Computed values

Crystal & Symmetry & Functional & Result \\
\hline
BaCaSn2 & Pmmn & DFT (r2SCAN) & lowest plasma frequency ω_p along any direction 1.17 eV; intraband plasma frequency maximised over crystal directions 2.73 eV; rms group velocity of electrons at the Fermi energy 4.04 10⁵ m/s; bulk resistivity times mean free path, ρ_0λ 51.5 10⁻¹⁶ Ω m²; resistivity–mean free path product along the most favorable axis 32.4 10⁻¹⁶ Ω m²; resistivity scaling figure of merit ρ_0 × λ (worst axis) 124.6 10⁻¹⁶ Ω m² \\
Nb3GaAl8 & Immm & DFT-PBEsol & lowest plasma frequency ω_p along any direction 1.77 eV; intraband plasma frequency maximised over crystal directions 1.83 eV; a-axis plasma frequency 1.82 eV; unscreened plasma frequency along b 1.77 eV; ω_p (E ∥ c) 1.83 eV; rms group velocity of electrons at the Fermi energy 4.02 10⁵ m/s \\
Zr8GeSi7 & Cm & DFT (r2SCAN) & lowest plasma frequency ω_p along any direction 2.70 eV; intraband plasma frequency maximised over crystal directions 2.76 eV; a-axis plasma frequency 2.74 eV; unscreened plasma frequency along b 2.74 eV; ω_p (E ∥ c) 2.72 eV; rms group velocity of electrons at the Fermi energy 4.89 10⁵ m/s \\
hexagonal La₃Ge₅ & P-62m, No. 189 & DFT (r2SCAN) & lowest plasma frequency ω_p along any direction 2.59 eV; intraband plasma frequency maximised over crystal directions 3.04 eV; a-axis plasma frequency 2.59 eV; unscreened plasma frequency along b 2.59 eV; ω_p (E ∥ c) 3.04 eV; rms group velocity of electrons at the Fermi energy 4.07 10⁵ m/s \\
tetragonal CoGa₂ & P4/mmm, No. 123 & DFT (r2SCAN) & lowest plasma frequency ω_p along any direction 4.83 eV; intraband plasma frequency maximised over crystal directions 6.37 eV; a-axis plasma frequency 6.37 eV; unscreened plasma frequency along b 6.37 eV; ω_p (E ∥ c) 4.83 eV; rms group velocity of electrons at the Fermi energy 6.10 10⁵ m/s \\
CsTa9W4GaBi4 & Pmmm & DFT (r2SCAN) & lowest plasma frequency ω_p along any direction 0.15 eV; intraband plasma frequency maximised over crystal directions 2.24 eV; a-axis plasma frequency 2.21 eV; unscreened plasma frequency along b 2.24 eV; ω_p (E ∥ c) 0.15 eV; rms group velocity of electrons at the Fermi energy 3.29 10⁵ m/s \\